First-principles data

reaction Si(OH)F2-OH + H2O (Si–O cleavage, aq), in neat water with 3 additional explicit waters, associative route / DLPNO-CCSD(T)/CBS//B3LYP-D4 plus ωB97M-V/SMD solvation (remark: this method missed its lab check) / Gibbs energy of the first intermediate relative to the separated reactants (adduct, 25 °C) 22.2 kJ/mol / Gibbs energy of the second transition state relative to the separated reactants (H transfer, 25 °C) 38.0 kJ/mol / Gibbs energy of the second intermediate relative to the separated reactants (adduct, 25 °C) 37.5 kJ/mol / Gibbs energy of the third transition state relative to the separated reactants (H transfer, 25 °C) 38.0 kJ/mol / Gibbs energy of the third intermediate relative to the separated reactants (adduct, 25 °C) 23.1 kJ/mol
breaking of the silicon–silicon bond in SiF3-Si(SiH3)2GeH3 (a molecular model of SiGe) by the F⁻ ion in water, 3 additional explicit water molecules, 1 M etchant, associative mechanism / LC-ωPBE-D3(BJ)/SMD//B3LYP-D4 (remark: this method missed its lab check) / Gibbs energy of the first intermediate relative to the separated reactants (adduct, 25 °C) -18.5 kJ/mol / Gibbs energy of the second transition state relative to the separated reactants (Si-O forms, 25 °C) 6.7 kJ/mol / Gibbs energy of the second intermediate relative to the separated reactants (adduct, 25 °C) -6.0 kJ/mol / Gibbs energy of the third intermediate relative to the separated reactants (with the bond broken and a new group on the center, 25 °C) 26.3 kJ/mol / Gibbs energy of the product complex relative to the separated reactants (25 °C) -103.1 kJ/mol
OH⁻-mediated Ge–O cleavage of Ge(OH)2F-OSiH3, a cluster model of oxidized SiGe, in aqueous solution, 3 additional explicit water molecules, 1 M etchant, associative mechanism / ωB97M-V/C-PCM//B3LYP-D4 (remark: this method missed its lab check) / Gibbs energy of the first intermediate relative to the separated reactants (adduct, 25 °C) -13.9 kJ/mol / Gibbs energy of the second transition state relative to the separated reactants (H transfer, 25 °C) -5.8 kJ/mol / Gibbs energy of the second intermediate relative to the separated reactants (adduct, 25 °C) -10.3 kJ/mol / Gibbs energy of the third intermediate relative to the separated reactants (adduct, 25 °C) -73.9 kJ/mol / Gibbs energy of the fourth transition state relative to the separated reactants (Ge-O breaks, 25 °C) -22.0 kJ/mol